Computed values

r²SCAN gives a 2D form of PtMoSe2Te2 (remark: doubtful: a missing or small moment may come from starting with too little spin, or none) a vacuum work function of 4.53 eV. PBE+D3 predicts that B2PN in P-4m2, no. 115 has an electron band mass of 0.29 mₑ. GGA-PBE predicts that WLa2MgO6 in R-3, no. 148 ((11-20) biaxial strain, ε∥ = +3.6%, ε⊥ = 0) has a strain energy Es of 29.27 meV/atom and an average in-plane stress (tensile positive) of 9.396 GPa. GGA-PBE gives GaInAsSb in P3m1, no. 156 (remark: doubtful) a Voigt–Reuss–Hill shear modulus of 24.80 GPa, a VRH-averaged elastic modulus E of 63.13 GPa, a C11 of 81.48 GPa, a C12 of 35.38 GPa, a C13 of 20.78 GPa and a C33 of 100.1 GPa. GGA-PBE predicts that Bi3AsO7 in P-1, no. 2 has an electron band mass of 0.95 mₑ. HSEsol predicts that a 2D form of GeSc2SeTe3 has a calculated Eg of 0.30 eV. vdW-DF2 gives Sr3CuFe2O6 in P4/mmm a density of states within about 0.4 eV of the Fermi energy of 0.384 states/eV per atom, a spin polarization around the Fermi energy of -57.68 % and a maximum local spin moment of 2.777 μB. PBE+U predicts that BiSbNi2O6 in R3, no. 146 has a lattice parameter a of 5.394 angstrom and a lattice parameter c of 14.63 angstrom. DFT-LDA predicts that B6AsSb5 in P3m1, no. 156 has an electron band mass of 0.31 mₑ. rSCAN predicts that Zr3HfO8 in P-4m2, no. 115 has a calculated direct gap Eg,dir of 4.674 eV. GGA-PBEsol gives Sn9Si7 in Cmm2, no. 35 ((001)-plane biaxial strain: +0.8%) a cell volume per atom of 27.9 Å3/atom. GGA-PBE predicts that ScKSTe in R3m, no. 160 (uniaxial [11-20] strain of +0.75%) has an average transverse strain of -0.184 %.